Compound; System; Theory; Remark; Result
gas-phase reaction GeH3(OtBu) → GeH3 + OtBu; -; ωB97M-V//PBE0-D3(BJ); not checked against measurements; "bond dissociation energy at 298 K (as an enthalpy) 359.2 kJ/mol; Gibbs free energy change of the reaction at 298 K and 1 bar 310 kJ/mol; Gibbs free energy change of the reaction at 500 K and 1 bar 276 kJ/mol; Gibbs free energy change of the reaction at 700 K and 1 bar 242 kJ/mol"
shorted SrMoO3(001)/KNbO3(001)/SrMoO3(001) MFM stack (tetragonal P4mm ferroelectric, MoO2 electrode termination); 17 cation planes thick, ending in KO, cubic perovskite SrMoO3 strained to fit the film, abrupt single-domain model, planes counted from the interface that the polarization points away from; r2SCAN+rVV10; not checked against measurements; "cation–anion polar displacement along the film normal in cation plane 7 0.08 angstrom; cation–anion polar displacement along the film normal in cation plane 8 0.14 angstrom; cation–anion polar displacement along the film normal in cation plane 9 0.08 angstrom; cation–anion polar displacement along the film normal in cation plane 10 0.13 angstrom; cation–anion polar displacement along the film normal in cation plane 11 0.08 angstrom; cation–anion polar displacement along the film normal in cation plane 12 0.13 angstrom"
a-Ga2O3; "O atom (neighbours Ga at 1.78 Å (which has 4 O), Ga at 1.81 Å (4 O); 3.04 Å from the defect) at an O vacancy holding one H (charge -1; as H on metal; the missing O was bonded to 3 Ga; nearest metals Ga at 1.1 Å, Ga at 1.6 Å, Ga at 2.5 Å, Ga at 3.1 Å and Ga at 3.4 Å)"; r2SCAN; "not checked against measurements; a learned potential made the glass; metals trap two of the electrons, and in HSE06 such forms are almost never as stable as charge +1; without the cell's charged background, about 0.2 eV higher per unit of positive charge; with the core hole its sign may differ"; "O 1s binding energy shift without final-state effects, relative to the O average in the defect-free film -0.77 eV; ΔE_B(O 1s, initial state) with respect to the same site in the defect-free cell -0.80 eV"
pair of neutral Cs and Hf atoms in vacuum; lowest electronic state found, relative to the separated-atom limit; scalar-relativistic LDA; "not checked against measurements; lacks spin-orbit coupling, which matters here"; "interatomic potential energy U(r) at r = 1.2 Å 134.0 eV; interatomic potential energy U(r) at r = 1.3 Å 91.42 eV; interatomic potential energy U(r) at r = 1.4 Å 62.37 eV; interatomic potential energy U(r) at r = 1.5 Å 42.51 eV; interatomic potential energy U(r) at r = 1.6 Å 29.11 eV; interatomic potential energy U(r) at r = 1.8 Å 13.30 eV"
TiO2:Al,H (rutile, 1 Al_Ti + 1 H_i in 8 f.u.); lowest-energy arrangement considered, (101) film with in-plane lattice parameters fixed to those of IrO2, SG P1, axes as in ideal rutile; LDA; "the same calculation in r2SCAN+rVV10 missed its lab check; for one orientation of the dopants; r2SCAN+rVV10 missed a lab check of how strain shifts anatase's soft mode; undoped rutile TiO2 comes out much too soft"; "soft phonon frequency for polarization along a 57 cm⁻¹; frequency of the b-polarised soft phonon 57 cm⁻¹; frequency of the c-polarised soft phonon 119 cm⁻¹; ratio of the soft-mode dielectric strength to the ionic permittivity along a 0.27; relative weight of the soft mode in the phonon part of the permittivity (E ∥ b) 0.20; soft-mode fraction of the ionic dielectric constant along c 0.46"
pristine (0001) facet of α-phase Al2O3; "surface Al atom (bonded to 3 O, and to F of the adsorbate; 0.2 Å above the adsorbate-free surface's top heavy atom) beside intact adsorbed octafluorocyclobutane, adsorbate coverage of 0.73 per nm²"; r2SCAN ΔSCF on r2SCAN+rVV10 geometries; its lab check passed, but had no case like this; "Al 2p3/2 chemical shift referenced to the substrate's own Al 2p3/2 line 0.38 eV; Al 2p3/2 initial-state shift vs. the substrate line -0.06 eV; final-state component of the Al 2p3/2 CLS (referenced to the substrate line) 0.44 eV"
HF adsorbed on clean Si(100)-p(2×2) with tilted dimers, 6.8 molecules nm⁻²; removal of one surface atom as SiF3(g), simulation cell with a 1.18 nm² cross-section parallel to the surface; HSE06//r2SCAN+rVV10; "not checked against measurements; a rebuilt layer, which a real surface needn't reach; an upper bound"; ΔE_rem (minimum over sites found, any ligands supplied by the surface) 3.06 eV
amorphous indium gallium zinc oxide (In:Ga:Zn = 2:1:1 in atomic ratio) with interstitial hydrogen; N = 171 atoms, sample 5; HISS; "a learned potential made the glass; the activation energy is too high, to judge by measurements"; E_m (long-range, from the deepest site), q = +1 1.75 eV
transformation of surface-bound Mo(NH3)F5 into surface-bound Mo(NH2)(HF)F4 on the Mo/N-terminated (001) facet of β-phase Mo2N; -; rev-vdW-DF2; "this method missed its lab check; a reactant or product has no intact minimum; further bonds break past the saddle"; E_a from the adsorbed reactant 0.66 eV
antipolar orthorhombic (Pbca) ZrO2 doped with 18.8 cat.% Sn; zero pressure, one Zr26Sn6O64 SQS; r2SCAN; not checked against measurements; total energy relative to the ferroelectric orthorhombic phase (Pca21) 2.7 meV per formula unit
shorted SrRuO3(001)/PbTiO3(001)/SrRuO3(001) MFM stack (tetragonal P4mm ferroelectric, SrO electrode termination); 9 cation planes thick, ending in TiO2, cubic perovskite SrRuO3 strained to fit the film, abrupt single-domain model, polarity named as it started; PBEsol on r2SCAN+rVV10 geometries; "not checked against measurements; the film is so thin that its interfaces distort its middle; the film lost most of its polarization as it relaxed; sensitive to spin"; out-of-plane electric field E_z inside the film (negative if antiparallel to P) -0.2 MV/cm
defect-free O site near the all-amorphous interface of SiO2 on InGaZnO4; 2.2 Å into the amorphous InGaZnO4 from interface 2, total charge +1, reaction: O-H → H on another O, sought towards the channel's middle; r2SCAN + harmonic transition-state theory; "one path at one site in one model; the products have a lower arrangement; only H's modes are counted; no tunnelling; not checked against measurements"; "reverse-rate isotope ratio, H over D, at T = 125 °C 3.7; reverse-rate isotope ratio, H over D, at T = 400 °C 2.4"